ωB97M-V//ωB97X-D3(BJ) run on gaseous AlH2(AsH3)⁻, anion of: (arsine)dihydridoaluminium finished: multiplicity of the electronic ground state = 1
ωB97M-V//ωB97X-D3(BJ) run on gaseous Ti(CH3)Cl2 finished: ground-state spin multiplicity (2S+1) = 2
ωB97M-V//ωB97X-D3(BJ) run on gaseous CHFI⁺, cation of: fluoroiodomethyl radical finished: multiplicity of the electronic ground state = 1
ωB97M-V//ωB97X-D3(BJ) run on gaseous SiO(OH)⁺, cation of: hydroxooxosilicon finished: multiplicity of the electronic ground state = 1
ωB97M-V//PBE0-D3(BJ) run on gaseous AlBr finished: ground-state spin multiplicity (2S+1) = 1
ωB97M-V//ωB97X-D3(BJ) run on gaseous RhOI2⁺, rearranged, cation of: diiodooxorhodium finished: multiplicity of the electronic ground state = 3
ωB97M-V//ωB97X-D3(BJ) run on gaseous RhCl(NH2)⁻, anion of: amidochlororhodium finished: multiplicity of the electronic ground state = 3
ωB97M-V//PBE0-D3(BJ) run on gaseous RuBr2 (remark: spin-orbit coupling is treated only roughly) finished: ground-state spin multiplicity (2S+1) = 5
ωB97M-V//ωB97X-D3(BJ) run on gaseous InMe(OEt)⁺, cation of: ethoxo(methyl)indium finished: multiplicity of the electronic ground state = 1
ωB97M-V//ωB97X-D3(BJ) run on gaseous MoCp(OH)2, name: (cyclopentadienyl)dihydroxomolybdenum (remark: a ground state's spin is unsure) finished: multiplicity of the electronic ground state = 2
ωB97M-V//ωB97X-D3(BJ) run on gaseous HfS, name: hafnium monosulfide finished: multiplicity of the electronic ground state = 1
ωB97M-V//ωB97X-D3(BJ) run on gaseous Rh(PF3)2⁻, anion of: bis(trifluorophosphine)rhodium finished: multiplicity of the electronic ground state = 1
ωB97M-V//ωB97X-D3(BJ) run on gaseous GeCl(NMe2)2⁺, cation of: chlorobis(dimethylamido)germanium finished: multiplicity of the electronic ground state = 1
ωB97M-V//PBE0-D3(BJ) run on gaseous CrBr2 finished: ground-state spin multiplicity (2S+1) = 5
ωB97M-V//ωB97X-D3(BJ) run on gaseous SiF3O⁺, cation of: trifluorosiloxy radical finished: multiplicity of the electronic ground state = 3
ωB97M-V//ωB97X-D3(BJ) run on gaseous RuCpCl⁻, anion of: chloro(cyclopentadienyl)ruthenium (remark: a ground state's spin is unsure) finished: multiplicity of the electronic ground state = 2
ωB97M-V//PBE0-D3(BJ) run on gaseous HfEt2 finished: ground-state spin multiplicity (2S+1) = 1
ωB97M-V//ωB97X-D3(BJ) run on gaseous Hf(OiPr)⁺, cation of: isopropoxohafnium finished: multiplicity of the electronic ground state = 1
ωB97M-V//ωB97X-D3(BJ) run on gaseous Ru(NMe2), name: (dimethylamido)ruthenium finished: multiplicity of the electronic ground state = 4
ωB97M-V//ωB97X-D3(BJ) run on gaseous RuBr2(CO)⁺, cation of: dibromo(carbonyl)ruthenium (remark: a ground state's spin is unsure) finished: multiplicity of the electronic ground state = 4
ωB97M-V//ωB97X-D3(BJ) run on gaseous IrHCl4 finished: ground-state spin multiplicity (2S+1) = 3
ωB97M-V//ωB97X-D3(BJ) run on gaseous NiS⁻, anion of: nickel monosulfide (remark: a ground state's spin is unsure) finished: multiplicity of the electronic ground state = 2
ωB97M-V//ωB97X-D3(BJ) run on gaseous WCl3(NH2)⁺, cation of: amidotrichlorotungsten finished: multiplicity of the electronic ground state = 2
ωB97M-V//ωB97X-D3(BJ) run on gaseous NbF⁺, cation of: niobium monofluoride finished: multiplicity of the electronic ground state = 4